an O vacancy in a stack of amorphous HfO2 between TiN(001) electrodes, 7.2 Å from the electrode's outer plane at interface 2, in the amorphous HfO2, at a site bonded to 3 Hf, 8.6×10¹³ per cm² | LAK (remark: one site in one model; only metastable here; another charge is nearly as low) | charge state at the electrode's Fermi level 1 e | number of Bader electrons that the electrode gains from the defect 0.48